DFT results

tetragonal BaSn₂Ge₂ in I4/mmm, No. 139 by PBEsol -> lowest q = 0 optical phonon frequency ν_opt (minus sign if imaginary) 62.18 cm^-1
Co4Ni3 in Immm by PET-OMat-S (machine-learned potential) -> lowest q = 0 optical phonon frequency ν_opt (minus sign if imaginary) 83.32 cm^-1
hexagonal V₄AuC₂S in P6̄m2, No. 187 by SevenNet-0 (machine-learned potential) -> lowest q = 0 optical phonon frequency ν_opt (minus sign if imaginary) 66.19 cm^-1
tetragonal VCo₈ in I4/mmm, No. 139 by r2SCAN (remark: doubtful) -> lowest q = 0 optical phonon frequency ν_opt (minus sign if imaginary) 179.3 cm^-1
trigonal Co₂GaGe₂ in P3̄m1, No. 164 by MACE-MPA-0 (machine-learned potential) -> lowest q = 0 optical phonon frequency ν_opt (minus sign if imaginary) 116.3 cm^-1
orthorhombic NbAu in Cmme, No. 67 by PBEsol -> lowest q = 0 optical phonon frequency ν_opt (minus sign if imaginary) 44.26 cm^-1
trigonal SrCoAsO₆ in P312, No. 149 by PBEsol -> lowest q = 0 optical phonon frequency ν_opt (minus sign if imaginary) 122.8 cm^-1
orthorhombic MoPt₂SiGe₂ in Pmc2₁, No. 26 by PET-OMAD-S (machine-learned potential) -> lowest q = 0 optical phonon frequency ν_opt (minus sign if imaginary) 72.31 cm^-1
orthorhombic Sc₂HfNiCu₂Al₃ in Amm2, No. 38 by PBEsol -> lowest q = 0 optical phonon frequency ν_opt (minus sign if imaginary) 122.7 cm^-1
tetragonal ordered In₀.₈Ga₀.₂P in I4̄, No. 82 by PET-MAD-S 1.6+D3(BJ) (machine-learned potential) -> lowest q = 0 optical phonon frequency ν_opt (minus sign if imaginary) 79.90 cm^-1
tetragonal CoPtNi₂Al₄ in P4mm, No. 99 by PET-OMat-S (machine-learned potential) -> lowest q = 0 optical phonon frequency ν_opt (minus sign if imaginary) 69.83 cm^-1
In4GaAs3Sb2 in Cm by PET-OMAD-S+D3(BJ) (machine-learned potential) -> lowest q = 0 optical phonon frequency ν_opt (minus sign if imaginary) 37.01 cm^-1
hexagonal CaMgAl in P6̄2m, No. 189 by PBEsol -> lowest q = 0 optical phonon frequency ν_opt (minus sign if imaginary) 122.1 cm^-1
tetragonal KHBr₂ in I4/mcm, No. 140 by PET-MAD-S 1.6 (machine-learned potential) -> lowest q = 0 optical phonon frequency ν_opt (minus sign if imaginary) 38.40 cm^-1
WSnS3Te in Imm2 by PET-OMAD-S (machine-learned potential) -> lowest q = 0 optical phonon frequency ν_opt (minus sign if imaginary) 45.56 cm^-1
monoclinic Fe₃Co₂Ni₇ in C2, No. 5 by MEAM (force field) -> lowest q = 0 optical phonon frequency ν_opt (minus sign if imaginary) 129.8 cm^-1
orthorhombic Ba₃Al₂Ge₂ in Immm, No. 71 by SevenNet-0 (machine-learned potential) -> lowest q = 0 optical phonon frequency ν_opt (minus sign if imaginary) 42.74 cm^-1
NiAuAgIn2 in P3m1 by PBEsol -> lowest q = 0 optical phonon frequency ν_opt (minus sign if imaginary) 61.98 cm^-1
monoclinic Mn₅Co₂ in C2/c, No. 15 by r2SCAN -> lowest q = 0 optical phonon frequency ν_opt (minus sign if imaginary) 146.0 cm^-1
Pd4Au in Immm by EAM (force field) -> lowest q = 0 optical phonon frequency ν_opt (minus sign if imaginary) 59.19 cm^-1
orthorhombic ScInTe₃ in Cmc2₁, No. 36 by rVV10 -> lowest q = 0 optical phonon frequency ν_opt (minus sign if imaginary) 30.97 cm^-1
orthorhombic HfTi₅In₆ in Immm, No. 71 by SevenNet-l3i5 (machine-learned potential) -> lowest q = 0 optical phonon frequency ν_opt (minus sign if imaginary) 67.65 cm^-1
rhombohedral In₅N₃P₂ in R3m, No. 160 by PET-OMat-S (machine-learned potential) -> lowest q = 0 optical phonon frequency ν_opt (minus sign if imaginary) 36.20 cm^-1
YZr5In6 in Immm by SevenNet-l3i5 (machine-learned potential) -> lowest q = 0 optical phonon frequency ν_opt (minus sign if imaginary) 48.73 cm^-1
tetragonal CaRh₂Al₂ in P4/nmm, No. 129 by PET-MAD-S 1.6 (machine-learned potential) -> lowest q = 0 optical phonon frequency ν_opt (minus sign if imaginary) 61.35 cm^-1
trigonal NiAgBi₂ in P3̄m1, No. 164 by LDA -> lowest q = 0 optical phonon frequency ν_opt (minus sign if imaginary) 86.50 cm^-1
monoclinic B₄PAs₂Sb in Cm, No. 8 by PBEsol -> lowest q = 0 optical phonon frequency ν_opt (minus sign if imaginary) 114.8 cm^-1
Rh8Cu in I4/mmm by SevenNet-l3i5 (machine-learned potential) -> lowest q = 0 optical phonon frequency ν_opt (minus sign if imaginary) 110.5 cm^-1
double perovskite MgNd₂TiO₆ by SevenNet-0+D3(BJ) (machine-learned potential) -> lowest q = 0 optical phonon frequency ν_opt (minus sign if imaginary) 81.95 cm^-1
Ba6PdAg5 in Cmmm by PBEsol -> lowest q = 0 optical phonon frequency ν_opt (minus sign if imaginary) 27.77 cm^-1
tetragonal NaBaAgSnSe₄ in I4̄, No. 82 by PET-MAD-S 1.6 (machine-learned potential) -> lowest q = 0 optical phonon frequency ν_opt (minus sign if imaginary) 33.48 cm^-1
monoclinic Cu₂HgGeSSe₃ in Cm, No. 8 by PBEsol -> lowest q = 0 optical phonon frequency ν_opt (minus sign if imaginary) 36.07 cm^-1